Compound; Symmetry; Case; Functional; Remark; Result
wurtzite ZnO; -; Pd at the Zn position, charge 0, spin 1, about Cs symmetry, nucleus: Zn with 4 O at 1.96 to 1.98 Å, 3.16 Å from the atom with the most spin, mean of 2 alike; hybrid DFT (HSE06); -; "⁶⁷Zn electric quadrupole coupling e²qQ/h -4.37 MHz; quadrupolar asymmetry parameter ηQ 0.33; site spin magnetisation (Voronoi-cell integration) 0.006 electrons; Ns↑ − Ns↓ in the atom's PAW sphere -0.001 electrons; Nd↑ − Nd↓ in the atom's PAW sphere 0.005 electrons"
alpha-GaN; -; complex formed by Al at the Ga position and Zn at the Ga position, charge 0, spin 1/2, about C1 symmetry, nucleus: Zn with 4 N at 1.98 to 2.24 Å, part of the defect, 2.24 Å from the atom with the most spin; r2SCAN on HSE06 geometries; -; "⁶⁷Zn electric quadrupole coupling e²qQ/h 42.9 MHz; site spin magnetisation (Voronoi-cell integration) 0.034 electrons"
rock-salt MgO; -; Zn at the Mg position, charge +1, spin 1/2, about D2h symmetry, nucleus: Zn with 6 O at 2.02 to 2.13 Å, part of the defect, 2.02 Å from the atom with the most spin; r2SCAN on HSE06 geometries; the sign means little, as η is near 1; ⁶⁷Zn electric quadrupole coupling e²qQ/h -18.1 MHz
rutile SnO2; P42/mnm; Nb on Sn's site next to Zn on Sn's site, charge +1, spin 1, about C1 symmetry, nucleus: Zn with 4 O at 1.93 to 2.22 Å, part of the defect, 2.32 Å from the atom with the most spin; r2SCAN on HSE06 geometries; -; "⁶⁷Zn electric quadrupole coupling e²qQ/h 21.4 MHz; site spin magnetisation (Voronoi-cell integration) 0.006 electrons"
beta-Ga₂O₃; C2/m, monoclinic; complex formed by Sn at the Ga position and Zn at the Ga position, charge +1, spin 1/2, on the Ga site with 4 O at a mean 1.84 Å and the Ga site with 6 O at a mean 2.00 Å, about Cs symmetry, nucleus: Zn with 4 O at 1.87 to 2.02 Å, part of the defect, 2.02 Å from the atom with the most spin; DD-PBE0 on HSE06 geometries; -; "⁶⁷Zn electric quadrupole coupling e²qQ/h 28.5 MHz; site spin magnetisation (Voronoi-cell integration) 0.014 electrons"
InGaZnO₄; P2/m, monoclinic; Rh at the Ga position, Ga and Zn ordered in rows, charge -1, spin 1/2, about Cs symmetry, nucleus: Zn with 4 O at 1.95 to 1.99 Å, 3.14 Å from the atom with the most spin, mean of 2 alike; PBEsol on HSE06 geometries; the sign means little, as η is near 1; ⁶⁷Zn electric quadrupole coupling e²qQ/h 7.39 MHz